Q: What does PBEsol+DMFT give for a neutral Pt vacancy (VPt) (site 4 of 5) in MnPt₁₄Pd (P4/mmm) (cell size N_atoms = 32)?
A: The highest long-lived on-site d-electron moment in the paramagnetic (PM) phase is 3.967 μB and the max. instantaneous d moment is 4.066 μB.